First-principles data

Compound	Symmetry	Case	Functional	Remark	A_iso(¹¹⁵In) [MHz]	Axial hyperfine parameter b for indium-115 (with A∥ = a + 2b) [MHz]
bixbyite In₂O₃	Ia3̄, cubic	gallium dopant on an indium site next to a molybdenum dopant on an indium site, charge +1, spin 1, on the In site with 6 O at a mean 2.18 Å and the In site with 6 O at a mean 2.19 Å, about C1 symmetry, nucleus: In with 6 O at 2.12 to 2.25 Å, 3.32 Å from the atom with the most spin	PBEsol on HSE06 geometries	not a gapped ground state in this method; the isotropic part lacks core polarization	196	1.91